First-principles data

Mg<sub>5</sub>HgS<sub>6</sub> (space group P3m1) by DFT-PBEsol → harmonic average of the effective mass of holes over crystal directions 0.470 mₑ
pseudobrookite-type MgTi<sub>2</sub>O<sub>5</sub>, under 5 GPa pressure by DFT-PBEsol → harmonic average of the effective mass of holes over crystal directions 1.017 mₑ